Calculated properties

r²SCAN run on polar orthorhombic (Pca21) Hf0.5Zr0.5O2 with Gd on 12.5% of the cation sites, Ce on 6.25% of the cation sites and compensating vacancies on 3.12% of the O sites, stress-free, one quasi-random Hf13Zr13Gd4Ce2O62 cell (remark: the polar phase is strongly distorted; a more distorted form of the stress-free polar phase is lower; linear only in small fields) finished: mean static permittivity (at fixed strain) = 35.1, static permittivity along the long axis a (at fixed strain) = 24.5, static permittivity along b (at fixed strain) = 32.2, static permittivity along the polar axis c (at fixed strain) = 48.7
r2SCAN+rVV10 run on polar orthorhombic HfO2 (space group Pca2_1) with 6.25% of the cations replaced by La and 6.25% by Ta, (001) film, in-plane biaxial strain +2%, a single quasi-random Hf28La2Ta2O64 configuration (remark: not checked against measurements) finished: mean static permittivity (at fixed strain) = 25.9, static permittivity normal to the film (at fixed strain) = 26.0, mean optical permittivity = 4.77, static permittivity along the long axis a (at fixed strain) = 21.4, static permittivity along b (at fixed strain) = 30.4, static permittivity along the polar axis c (at fixed strain) = 26.0
HSE06 run on C-substituted Pca2₁ ZrO2, 3.12% of cation sites, relaxed lattice parameters and positions (zero stress), one Zr31CO64 SQS, no configurational averaging finished: mean static permittivity (at fixed strain) = 24.0, static permittivity along the long axis a (at fixed strain) = 20.7, static permittivity along b (at fixed strain) = 24.8, static permittivity along the polar axis c (at fixed strain) = 26.6
PBEsol run on polar Pca2₁ Hf0.25Zr0.75O2 containing Ba on 6.25% of cation sites together with compensating O-site vacancies on 3.12% of O sites, relaxed lattice parameters and positions (zero stress), one Zr23Hf7Ba2O62 SQS, no configurational averaging finished: mean static permittivity (at fixed strain) = 26.2, static permittivity along the long axis a (at fixed strain) = 23.6, static permittivity along b (at fixed strain) = 26.5, static permittivity along the polar axis c (at fixed strain) = 28.4
PBEsol run on rutile TiO2 with 1 Ti replaced by Y and 1 interstitial hydrogen in a supercell of 8 formula units, lowest-energy arrangement identified, unstressed, P1, a ≤ b in the ideal rutile setting, single-domain constant-strain response at 0 K (remark: the same calculation in r2SCAN+rVV10 missed its lab check; the cell is polar, so this may be a frozen ferroelectric's response; undoped rutile TiO2 comes out much too soft) finished: mean static permittivity = 68.3, static permittivity along a = 60.7, static permittivity along b = 67.5, static permittivity along c = 76.7
HSE06 run on monoclinic HfO2 of space group P21/c doped with La (3.12% of cation sites) and Al (3.12% of cation sites), compensated by vacancies on 1.56% of O sites, relaxed lattice parameters and positions (zero stress), one Hf30LaAlO63 SQS, no configurational averaging finished: mean static permittivity (at fixed strain) = 17.9, lowest principal static permittivity (at fixed strain) = 15.4, middle principal static permittivity (at fixed strain) = 18.9, highest principal static permittivity (at fixed strain) = 19.5
r2SCAN+rVV10 run on tetragonal (P42/nmc) Hf0.5Zr0.5O2 with Co on 6.25% of the cation sites and compensating vacancies on 3.12% of the O sites, stress-free, one quasi-random Hf15Zr15Co2O62 cell (remark: this method missed its lab check) finished: mean static permittivity (at fixed strain) = 39.3, lowest principal static permittivity (at fixed strain) = 20.2, middle principal static permittivity (at fixed strain) = 37.9, highest principal static permittivity (at fixed strain) = 60.0
r2SCAN+rVV10 run on polar Pca2₁ HfO2 containing Sc on 6.25% of cation sites together with compensating O-site vacancies on 1.56% of O sites, (111) film, in-plane biaxial strain +3%, a single quasi-random Hf30Sc2O63 configuration (remark: not checked against measurements) finished: mean static permittivity (at fixed strain) = 26.7, static permittivity normal to the film (at fixed strain) = 24.3, mean optical permittivity = 4.67, static permittivity along the long axis a (at fixed strain) = 20.3, static permittivity along b (at fixed strain) = 27.8, static permittivity along the polar axis c (at fixed strain) = 31.9
r2SCAN+rVV10 run on monoclinic HfO2, space group P21/c, doped with calcium (9.38% of cation sites) and containing 4.69% compensating oxygen vacancies, relaxed lattice parameters and positions (zero stress), one Hf29Ca3O61 SQS, no configurational averaging finished: mean static permittivity (at fixed strain) = 16.5, lowest principal static permittivity (at fixed strain) = 14.6, middle principal static permittivity (at fixed strain) = 17.0, highest principal static permittivity (at fixed strain) = 17.9
LDA run on polar orthorhombic (Pca21) ZrO2 with Al on 6.25% of the cation sites, compensating vacancies on 1.56% of the O sites and uncompensated vacancies on 1.56% of the O sites, stress-free, one quasi-random Zr30Al2O62 cell (remark: not checked against measurements) finished: mean static permittivity (at fixed strain) = 26.5, mean optical permittivity = 5.71, static permittivity along the long axis a (at fixed strain) = 21.5, static permittivity along b (at fixed strain) = 27.3, static permittivity along the polar axis c (at fixed strain) = 30.8
LDA run on polar orthorhombic (Pca21) HfO2 with Mg on 3.12% of the cation sites and compensating vacancies on 1.56% of the O sites, (001) film at -3% biaxial strain, one quasi-random Hf31MgO63 cell (remark: not checked against measurements) finished: mean static permittivity (at fixed strain) = 19.6, static permittivity normal to the film (at fixed strain) = 21.2, mean optical permittivity = 5.11, static permittivity along the long axis a (at fixed strain) = 17.2, static permittivity along b (at fixed strain) = 20.3, static permittivity along the polar axis c (at fixed strain) = 21.2
r2SCAN+rVV10 with PBEsol's Born charges and ε∞ run on perovskite CaTiO3 with 2 Y substituting for Ca and 1 Ca vacancy per 8 formula units, lowest-energy configuration found, zero stress, space group Pm, pseudocubic axes a ≤ b ≤ c, single-domain response at 0 K and constant strain (remark: this method missed its lab check; the perovskite cell's tilts and polarity may come from its cation order; the cell is polar, so this may be a frozen ferroelectric's response; r2SCAN+rVV10 overestimates undoped CaTiO3's permittivity) finished: mean static permittivity = 103, static permittivity along a = 90.2, static permittivity along b = 158, static permittivity along c = 59.6
PBEsol run on tetragonal P42/nmc HfO2 with Gd substituting 6.25% of the cation sites and charge-compensating vacancies on 1.56% of the O sites, coherent with the (001) plane of the polar phase at 0% biaxial strain, in its own most stable orientation, one SQS supercell (Hf30Gd2O63) (remark: the same calculation in r2SCAN+rVV10 missed its lab check; the tetragonal cell is distorted, and is tetragonal only on average) finished: mean static permittivity (at fixed strain) = 30.6, static permittivity normal to the film (at fixed strain, with its fourfold axis in the film's plane) = 32.9, lowest principal static permittivity (at fixed strain) = 22.2, middle principal static permittivity (at fixed strain) = 29.7, highest principal static permittivity (at fixed strain) = 39.9
r2SCAN+rVV10 with PBEsol's Born charges and ε∞ run on NaCl-type MgO with 4 Be substituted for Mg per 16 formula units, one quasi-random cell, (111) film at -1% biaxial strain, space group P1, pseudocubic axes a ≤ b ≤ c, single domain at 0 K and fixed strain (remark: this method missed its lab check; for one orientation of the dopants; r2SCAN+rVV10 misses the rise in permittivity seen in real (Be,Mg)O films) finished: mean static permittivity = 9.45, static permittivity normal to the film = 8.89, static permittivity along a = 9.04, static permittivity along b = 9.50, static permittivity along c = 9.83
r2SCAN+rVV10 run on monoclinic P21/c HfO2 doped with 6.25% Ce on the cation sites, coherent with the (001) plane of the polar phase at -2% biaxial strain, in its own most stable orientation, one SQS supercell (Hf30Ce2O64) (remark: not checked against measurements) finished: mean static permittivity (at fixed strain) = 17.4, static permittivity normal to the film (at fixed strain, with its long axis along the film's normal and its twofold axis in the film's plane) = 15.3, mean optical permittivity = 4.74, lowest principal static permittivity (at fixed strain) = 14.8, middle principal static permittivity (at fixed strain) = 18.2, highest principal static permittivity (at fixed strain) = 19.3
LDA run on polar Pca2₁ Hf0.5Zr0.5O2 containing Ba on 3.12% of cation sites together with compensating O-site vacancies on 1.56% of O sites, (001) film, in-plane biaxial strain -3%, a single quasi-random Zr16Hf15BaO63 configuration (remark: not checked against measurements) finished: mean static permittivity (at fixed strain) = 21.7, static permittivity normal to the film (at fixed strain) = 24.6, mean optical permittivity = 5.35, static permittivity along the long axis a (at fixed strain) = 18.7, static permittivity along b (at fixed strain) = 21.9, static permittivity along the polar axis c (at fixed strain) = 24.6
r²SCAN run on tetragonal (P42/nmc) HfO2 with Y on 6.25% of the cation sites and compensating vacancies on 1.56% of the O sites, clamped to the polar phase's (001) plane at -3% biaxial strain, in its own lowest orientation, one quasi-random Hf30Y2O63 cell (remark: the same calculation in r2SCAN+rVV10 missed its lab check) finished: mean static permittivity (at fixed strain) = 48.8, static permittivity normal to the film (at fixed strain, with its fourfold axis along the film's normal) = 18.6, lowest principal static permittivity (at fixed strain) = 18.6, middle principal static permittivity (at fixed strain) = 59.5, highest principal static permittivity (at fixed strain) = 68.4
r2SCAN+rVV10 run on monoclinic ZrO2 of space group P21/c doped with Y (6.25% of cation sites) and Gd (6.25% of cation sites), compensated by vacancies on 3.12% of O sites, relaxed lattice parameters and positions (zero stress), one Zr28Y2Gd2O62 SQS, no configurational averaging finished: mean static permittivity (at fixed strain) = 19.4, lowest principal static permittivity (at fixed strain) = 16.7, middle principal static permittivity (at fixed strain) = 20.0, highest principal static permittivity (at fixed strain) = 21.6
HSE06 run on tetragonal P42/nmc Hf0.5Zr0.5O2 with Sc substituting 18.8% of the cation sites and charge-compensating vacancies on 4.69% of the O sites, relaxed lattice parameters and positions (zero stress), one Hf13Zr13Sc6O61 SQS, no configurational averaging (remark: the same calculation in r2SCAN+rVV10 missed its lab check; the tetragonal cell is distorted, and is tetragonal only on average; nearer to cubic than to tetragonal) finished: mean static permittivity (at fixed strain) = 32.5, lowest principal static permittivity (at fixed strain) = 25.3, middle principal static permittivity (at fixed strain) = 28.1, highest principal static permittivity (at fixed strain) = 44.2
r²SCAN run on tetragonal (P42/nmc) HfO2 with In on 3.12% of the cation sites and Ta on 3.12% of the cation sites, stress-free, one quasi-random Hf30InTaO64 cell (remark: the same calculation in r2SCAN+rVV10 missed its lab check; the tetragonal cell is distorted, and is tetragonal only on average; the cell is held, and may deform if free; linear only in small fields; functionals disagree widely) finished: mean static permittivity (at fixed strain) = 33.6, lowest principal static permittivity (at fixed strain) = 18.8, middle principal static permittivity (at fixed strain) = 32.1, highest principal static permittivity (at fixed strain) = 49.9
PBEsol run on Mg-Mo co-doped m-ZrO2 (P21/c), 3.12 cat% Mg and 3.12 cat% Mo, relaxed lattice parameters and positions (zero stress), one Zr30MgMoO64 SQS, no configurational averaging finished: mean static permittivity (at fixed strain) = 21.4, lowest principal static permittivity (at fixed strain) = 17.3, middle principal static permittivity (at fixed strain) = 22.3, highest principal static permittivity (at fixed strain) = 24.5
PBEsol run on lanthanum- and aluminum-doped Pca2_1 Hf0.5Zr0.5O2 with the two dopants on 3.12% and 3.12% of the cation sites respectively and 1.56% of the O sites vacant for charge compensation, relaxed lattice parameters and positions (zero stress), one Hf15Zr15LaAlO63 SQS, no configurational averaging finished: mean static permittivity (at fixed strain) = 24.5, static permittivity along the long axis a (at fixed strain) = 22.0, static permittivity along b (at fixed strain) = 25.7, static permittivity along the polar axis c (at fixed strain) = 25.7
r2SCAN+rVV10 run on HfO2 (T phase, P42/nmc symmetry), epitaxially strained to the (011) plane of the polar phase at 0% biaxial strain, in its own lowest-energy orientation (remark: this method missed its lab check; functionals disagree widely) finished: mean static permittivity (at fixed strain) = 99.7, static permittivity normal to the film (at fixed strain, with its fourfold axis in the film's plane) = 168.2, lowest principal static permittivity (at fixed strain) = 16.6, middle principal static permittivity (at fixed strain) = 114.4, highest principal static permittivity (at fixed strain) = 168.2
PBEsol run on polar Pca2₁ Hf0.5Zr0.5O2 containing Zn on 3.12% of cation sites together with compensating O-site vacancies on 1.56% of O sites, (001) film, in-plane biaxial strain -2%, a single quasi-random Zr16Hf15ZnO63 configuration (remark: not checked against measurements) finished: mean static permittivity (at fixed strain) = 23.4, static permittivity normal to the film (at fixed strain) = 26.3, mean optical permittivity = 5.31, static permittivity along the long axis a (at fixed strain) = 20.0, static permittivity along b (at fixed strain) = 24.0, static permittivity along the polar axis c (at fixed strain) = 26.3
HSE06 run on Y-doped monoclinic HfO2 (P21/c) with 6.25% of cation sites doped, charge-compensating O vacancies on 1.56% of O sites and uncompensated O vacancies on a further 1.56%, relaxed lattice parameters and positions (zero stress), one Hf30Y2O62 SQS, no configurational averaging (remark: not checked against measurements) finished: mean static permittivity (at fixed strain) = 17.0, mean optical permittivity = 4.36, lowest principal static permittivity (at fixed strain) = 14.5, middle principal static permittivity (at fixed strain) = 17.5, highest principal static permittivity (at fixed strain) = 18.9
LDA run on polar orthorhombic (Pca21) HfO2 with Y on 12.5% of the cation sites and compensating vacancies on 3.12% of the O sites, with the dopants filling adjacent cation planes in turn, normal to the polar phase's c axis, stress-free, Hf28Y4O62 cell (remark: a more distorted form of the stress-free polar phase is lower) finished: mean static permittivity (at fixed strain) = 21.4, static permittivity along the long axis a (at fixed strain) = 18.9, static permittivity along b (at fixed strain) = 22.4, static permittivity along the polar axis c (at fixed strain) = 22.9
LDA run on polar Pca2₁ Hf0.5Zr0.5O2 containing Ca on 6.25% of cation sites together with compensating O-site vacancies on 3.12% of O sites, (111) film, in-plane biaxial strain +2%, a single quasi-random Hf15Zr15Ca2O62 configuration (remark: not checked against measurements) finished: mean static permittivity (at fixed strain) = 26.0, static permittivity normal to the film (at fixed strain) = 26.1, mean optical permittivity = 5.18, static permittivity along the long axis a (at fixed strain) = 22.0, static permittivity along b (at fixed strain) = 26.9, static permittivity along the polar axis c (at fixed strain) = 29.1
HSE06 run on polar orthorhombic Hf0.5Zr0.5O2 (space group Pca2_1) with 3.12% of the cations replaced by La and 3.12% by Ta, relaxed lattice parameters and positions (zero stress), one Hf15Zr15LaTaO64 SQS, no configurational averaging finished: mean static permittivity (at fixed strain) = 23.7, static permittivity along the long axis a (at fixed strain) = 20.3, static permittivity along b (at fixed strain) = 25.8, static permittivity along the polar axis c (at fixed strain) = 24.9
LDA run on polar orthorhombic (Pca21) Hf0.5Zr0.5O2 with Gd on 6.25% of the cation sites and compensating vacancies on 1.56% of the O sites, (111) film at -1% biaxial strain, one quasi-random Hf15Zr15Gd2O63 cell (remark: not checked against measurements) finished: mean static permittivity (at fixed strain) = 22.5, static permittivity normal to the film (at fixed strain) = 22.8, mean optical permittivity = 5.27, static permittivity along the long axis a (at fixed strain) = 19.6, static permittivity along b (at fixed strain) = 23.9, static permittivity along the polar axis c (at fixed strain) = 24.1
LDA run on tetragonal P42/nmc Hf0.5Zr0.5O2 with Ga substituting 12.5% of the cation sites and charge-compensating vacancies on 3.12% of the O sites, coherent with the (001) plane of the polar phase at +2% biaxial strain, in its own most stable orientation, one SQS supercell (Hf14Zr14Ga4O62) (remark: the same calculation in r2SCAN+rVV10 missed its lab check; the tetragonal cell is distorted, and is tetragonal only on average) finished: mean static permittivity (at fixed strain) = 26.6, static permittivity normal to the film (at fixed strain, with its fourfold axis in the film's plane) = 28.5, lowest principal static permittivity (at fixed strain) = 20.2, middle principal static permittivity (at fixed strain) = 28.1, highest principal static permittivity (at fixed strain) = 31.5
r2SCAN+rVV10 with PBEsol's Born charges and ε∞ run on anatase TiO2 co-doped with 1 Lu on Ti and 1 F on O sites per 8 formula units, lowest arrangement found, stress-free, space group Cmm2, the ideal anatase cell's axes a ≤ b, single domain at 0 K and fixed strain (remark: this method missed its lab check; the cell is polar, so this may be a frozen ferroelectric's response) finished: mean static permittivity = 60.6, static permittivity along a = 43.3, static permittivity along b = 116, static permittivity along c = 22.7
LDA run on polar orthorhombic (Pca21) Hf0.75Zr0.25O2 with Ga on 6.25% of the cation sites and compensating vacancies on 1.56% of the O sites, stress-free, one quasi-random Hf23Zr7Ga2O63 cell finished: mean static permittivity (at fixed strain) = 23.2, static permittivity along the long axis a (at fixed strain) = 19.8, static permittivity along b (at fixed strain) = 24.2, static permittivity along the polar axis c (at fixed strain) = 25.6